First-principles data

Task: estimate the RPBE ΔSCF on r2SCAN+rVV10 geometries result for a surface W atom (bonded to 10 W, and to W of the adsorbate; level with the adsorbate-free surface's top heavy atom) beside the adsorbed product of the step WF5* → WF4* + F* (earlier: WF6 dissociates at its bond to F) on bare W(110) slab (θ = 0.88 nm⁻²) (remark: its lab check passed, but had no case like this; the product may have lower forms).
Answer: EB(W 4f7/2) (EF = 0, calibrated to one experimental line) 31.05 eV and EB(W 4f7/2) − EB(substrate W 4f7/2) -0.34 eV